r²SCAN predicts that NdNi4Si in Cmmm has an elastic constant (C44) of 55.8 GPa, an elastic constant (C55) of 88.0 GPa and an elastic constant (C66) of 52.1 GPa. r²SCAN gives gadolinium bismuth oxide (GdBiO₄) in C2/c an elastic constant (C46) of -1.3 GPa. r²SCAN gives YCo3Si2 in Imma an elastic constant (C11) of 348 GPa, an elastic constant (C12) of 117 GPa, an elastic constant (C13) of 124 GPa, an elastic constant (C22) of 324 GPa, an elastic constant (C23) of 78.7 GPa and an elastic constant (C33) of 339 GPa. r²SCAN gives LaHfSbO₆ in P312 an elastic constant (C11) of 263 GPa, an elastic constant (C12) of 130 GPa, an elastic constant (C13) of 94.6 GPa, an elastic constant (C33) of 153 GPa, an elastic constant (C44) of 57.8 GPa and an elastic constant (C15) of 19.7 GPa. r²SCAN gives Ag₈Au₂Sn intermetallic in C2/m an elastic constant (C46) of 1.4 GPa. r2SCAN+rVV10 predicts that CdC₂O₄·3H₂O in P1̄ has an elastic constant (C24) of -3.6 GPa, an elastic constant (C25) of 6.5 GPa, an elastic constant (C26) of -2.9 GPa, an elastic constant (C34) of -2.1 GPa, an elastic constant (C35) of 7.6 GPa and an elastic constant (C36) of -4.3 GPa. r2SCAN+rVV10 predicts that AgSb2F12 in P-1 has an elastic constant (C11) of 33.2 GPa, an elastic constant (C12) of 12.0 GPa, an elastic constant (C13) of 16.7 GPa, an elastic constant (C22) of 53.2 GPa, an elastic constant (C23) of 18.2 GPa and an elastic constant (C33) of 43.3 GPa. r²SCAN gives Hf₂ON₂ in P1 an elastic constant (C45) of 7.2 GPa, an elastic constant (C46) of 0.4 GPa and an elastic constant (C56) of -0.2 GPa. r2SCAN+rVV10 predicts that rubidium calcium bromide (Rb₄CaBr₆) in R3̄c has an elastic constant (C11) of 25.9 GPa, an elastic constant (C12) of 10.8 GPa, an elastic constant (C13) of 9.8 GPa, an elastic constant (C33) of 32.4 GPa, an elastic constant (C44) of 11.1 GPa and an elastic constant (C14) of 0.2 GPa. r²SCAN predicts that Al5Ge in Cmmm has an elastic constant (C11) of 108 GPa, an elastic constant (C12) of 75.0 GPa, an elastic constant (C13) of 73.2 GPa, an elastic constant (C22) of 108 GPa, an elastic constant (C23) of 73.2 GPa and an elastic constant (C33) of 106 GPa. r²SCAN predicts that PdCu₂Al₃ intermetallic in P4/mmm has an elastic constant (C11) of 168 GPa, an elastic constant (C12) of 122 GPa, an elastic constant (C13) of 139 GPa, an elastic constant (C33) of 185 GPa, an elastic constant (C44) of 107 GPa and an elastic constant (C66) of 70.4 GPa. r2SCAN+rVV10 gives lanthanum yttrium oxide (La₂Y₂O) in P4/mmm an elastic constant (C11) of 84.7 GPa, an elastic constant (C12) of 27.0 GPa, an elastic constant (C13) of 44.1 GPa, an elastic constant (C33) of 126 GPa, an elastic constant (C44) of 47.5 GPa and an elastic constant (C66) of 43.5 GPa. r2SCAN+rVV10 predicts that copper technetium oxide (CuTc₂O₈) in P1̄ has an elastic constant (C44) of 22.7 GPa, an elastic constant (C55) of 15.1 GPa, an elastic constant (C66) of 15.9 GPa, an elastic constant (C14) of 5.4 GPa, an elastic constant (C15) of 0.7 GPa and an elastic constant (C16) of 7.3 GPa. r²SCAN predicts that Ba₇In₁₀ intermetallic in R3̄m has an elastic constant (C11) of 57.4 GPa, an elastic constant (C12) of 15.6 GPa, an elastic constant (C13) of 16.1 GPa, an elastic constant (C33) of 54.4 GPa, an elastic constant (C44) of 14.3 GPa and an elastic constant (C14) of -0.9 GPa. r²SCAN gives palladium bismuth arsenide (PdBiAs₂) in C2/m an elastic constant (C44) of 43.0 GPa, an elastic constant (C55) of 39.0 GPa, an elastic constant (C66) of 32.1 GPa, an elastic constant (C15) of 40.7 GPa, an elastic constant (C25) of -15.5 GPa and an elastic constant (C35) of 6.8 GPa. r2SCAN+rVV10 gives C6H18FeHgN4Sb2Se5 in P-1 an elastic constant (C11) of 36.1 GPa, an elastic constant (C12) of 10.1 GPa, an elastic constant (C13) of 8.1 GPa, an elastic constant (C22) of 31.2 GPa, an elastic constant (C23) of 12.2 GPa and an elastic constant (C33) of 30.6 GPa. r²SCAN gives MnZn5 in Cmmm an elastic constant (C11) of 143 GPa, an elastic constant (C12) of 71.0 GPa, an elastic constant (C13) of 67.9 GPa, an elastic constant (C22) of 136 GPa, an elastic constant (C23) of 65.9 GPa and an elastic constant (C33) of 144 GPa. r2SCAN+U predicts that mangangordonite (MnAl₂(PO₄)₂(OH)₂·8H₂O) has an elastic constant (C45) of -0.5 GPa, an elastic constant (C46) of 1.2 GPa and an elastic constant (C56) of 0.6 GPa. r²SCAN predicts that Sc3Ru3AlGe2 in P-62m has an elastic constant (C11) of 280 GPa, an elastic constant (C12) of 114 GPa, an elastic constant (C13) of 101 GPa, an elastic constant (C33) of 220 GPa and an elastic constant (C44) of 103 GPa. r2SCAN+rVV10 predicts that PbCl2-type BaBrCl in Pnma has an elastic constant (C11) of 33.6 GPa, an elastic constant (C12) of 16.7 GPa, an elastic constant (C13) of 12.1 GPa, an elastic constant (C22) of 35.7 GPa, an elastic constant (C23) of 14.3 GPa and an elastic constant (C33) of 39.6 GPa. r²SCAN predicts that Hf3MoB4 in Pm has an elastic constant (C11) of 378 GPa, an elastic constant (C12) of 128 GPa, an elastic constant (C13) of 123 GPa, an elastic constant (C22) of 483 GPa, an elastic constant (C23) of 120 GPa and an elastic constant (C33) of 436 GPa. r²SCAN predicts that AgCuScF6 in C2/c has an elastic constant (C44) of 13.8 GPa, an elastic constant (C55) of 12.7 GPa, an elastic constant (C66) of 15.6 GPa, an elastic constant (C15) of 3.2 GPa, an elastic constant (C25) of -8.1 GPa and an elastic constant (C35) of -0.1 GPa. r²SCAN predicts that calcium yttrium gallium nitride (CaY₂GaN) in P4/mmm has an elastic constant (C11) of 184 GPa, an elastic constant (C12) of 47.6 GPa, an elastic constant (C13) of 30.8 GPa, an elastic constant (C33) of 162 GPa, an elastic constant (C44) of 62.7 GPa and an elastic constant (C66) of 77.0 GPa. r2SCAN+U gives Ni₂MnV₃(PO₄)₆ in P1 an elastic constant (C45) of -4.3 GPa, an elastic constant (C46) of 0.4 GPa and an elastic constant (C56) of 10.0 GPa. r²SCAN predicts that CrRh₇ intermetallic in Fm3̄m has an elastic constant (C11) of 407 GPa, an elastic constant (C12) of 183 GPa and an elastic constant (C44) of 192 GPa. r2SCAN+rVV10 predicts that strontium calcium telluride (SrCa₅Te₆) in C2/m has an elastic constant (C11) of 74.1 GPa, an elastic constant (C12) of 20.6 GPa, an elastic constant (C13) of 27.5 GPa, an elastic constant (C22) of 74.1 GPa, an elastic constant (C23) of 27.5 GPa and an elastic constant (C33) of 67.1 GPa. r²SCAN gives FeRu5Al4 in P4/mmm an elastic constant (C11) of 346 GPa, an elastic constant (C12) of 162 GPa, an elastic constant (C13) of 164 GPa, an elastic constant (C33) of 348 GPa, an elastic constant (C44) of 143 GPa and an elastic constant (C66) of 145 GPa. r²SCAN gives CuInO(PO₄) in Pnma an elastic constant (C44) of 65.3 GPa, an elastic constant (C55) of 66.3 GPa and an elastic constant (C66) of 36.5 GPa. r²SCAN predicts that Ta₃WMo₈ intermetallic in Immm has an elastic constant (C44) of 98.1 GPa, an elastic constant (C55) of 99.5 GPa and an elastic constant (C66) of 150 GPa. r²SCAN predicts that IrPd₂Al₈ intermetallic in C2/m has an elastic constant (C46) of -7.8 GPa. r²SCAN gives Ba3Ti4Ta4O21 in C2/c an elastic constant (C46) of 0.2 GPa. r²SCAN predicts that Y3Rh8Bi in R3m has an elastic constant (C11) of 238 GPa, an elastic constant (C12) of 126 GPa, an elastic constant (C13) of 119 GPa, an elastic constant (C33) of 262 GPa, an elastic constant (C44) of 46.5 GPa and an elastic constant (C14) of -0.5 GPa.